CuIn3Se5 (space group P1) | r2SCAN + spin-orbit coupling | valence-band ΔSO: 0.15 eV | spin-splitting energy ΔE (VB): 0.00 meV | spin-splitting parameter α of the valence band: 0.31 eV Å | conduction-electron spin splitting: 0.00 meV | conduction-band spin-splitting coefficient α: 0.16 eV Å
ZrSb(PO₄)₃ (space group R3c), Sb-121 Moessbauer spectrometry | r2SCAN meta-GGA | δIS (Sb, rel. to InSb): 10.23 mm/s | eQV_zz(Sb): 0.19 mm/s | EFG Vzz (Sb): -0.44 ×10²¹ V/m² | asymmetry parameter of the electric field gradient at Sb: 0.00
Ca₂YZn (space group P4mm) | r2SCAN meta-GGA | R(450 nm): 51 % | R(550 nm): 60 % | R(633 nm): 68 % | R(650 nm): 68 %
Co2VSe4 (space group Cm) | r2SCAN meta-GGA | net magnetization: 0.29 T | spin polarisation P(EF): 100 %
ScGeTe₄ (space group Cmc2₁) | r2SCAN+rVV10 | mean Bader atomic volume of scandium: 11.7 Å³ | mean Bader atomic volume of germanium: 20.6 Å³ | mean Bader atomic volume of tellurium: 36.5 Å³
Cs₂TiOF₄ (space group Cmcm) | r2SCAN meta-GGA | EFG Vzz (Ti): 1.60 ×10²¹ V/m² | asymmetry parameter of the electric field gradient at Ti: 0.33 | magnitude of CQ(Ti): 9.56 MHz | highest nuclear quadrupole resonance frequency of titanium: 2.03 MHz | EFG Vzz (O): -0.90 ×10²¹ V/m² | asymmetry parameter of the electric field gradient at O: 0.43
TlGdSe₂ (space group R3̄m) | r2SCAN+rVV10 shifted to the HSE06 gap | static index of refraction (electronic only): 2.75 | electronic contribution to the dielectric constant: 7.55 | refractive index at a wavelength of 589 nm: 3.03 | long-wavelength birefringence: 0.068 | refractive-index anisotropy at 589 nm: 0.081 | photon energy at which the direct absorption coefficient reaches 1 μm⁻¹: 2.68 eV
Ca₂PtIn (space group P4/mmm) | r2SCAN meta-GGA | V/N: 24.5 Å^3/atom